Simulation summary

Formula; System; Method; Remark; EC at 0.25 of K→H minus E_CBM (undoped host) [eV]; Change on doping of the conduction-band valley energy at 0.25 from K to H relative to EC [eV]; Energy of the K valence-band valley below the valence-band maximum in the undoped host [eV]; Doping-induced change in the depth of the K valence valley below the VBM [eV]
hexagonal 2H-MoSe2 (P63/mmc) with Mo sites 4.17% occupied by Fe (6.7×10²⁰ dopants/cm³); bulk layered host, neutral dopants in periodic supercell geometry, lattice held at undoped r2SCAN+rVV10 values, site sym. mm2, w/o SOC; r2SCAN on r2SCAN+rVV10 geometries; "not checked against measurements; another form is close in energy, and other methods may prefer it"; 0.179; -0.021; 0.322; 0.084
2H-WSe2 (P63/mmc) with O on 2.08% of the Se sites (6.7×10²⁰ cm⁻³); bulk layered crystal, periodic array of neutral dopants, at the undoped r2SCAN+rVV10 lattice, no spin-orbit coupling; HSE06 on r2SCAN+rVV10 geometries; not checked against measurements; 0.257; -0.080; 0.190; 0.067
hexagonal 2H-WSe2 (P63/mmc) with W sites 4.17% occupied by Mo (6.7×10²⁰ dopants/cm³); bulk layered material, ordered neutral dopants, lattice constants fixed at pristine r2SCAN+rVV10 values, SOC neglected; r2SCAN on r2SCAN+rVV10 geometries; not checked against measurements; 0.255; 0.002; 0.225; 0.002
2H-MoSe2 (P63/mmc) with Ti on 4.17% of the Mo sites (6.7×10²⁰ cm⁻³); bulk layered crystal, periodic array of neutral dopants, at the undoped r2SCAN+rVV10 lattice, no spin-orbit coupling; r2SCAN on r2SCAN+rVV10 geometries; not checked against measurements; 0.179; -0.001; 0.323; -0.082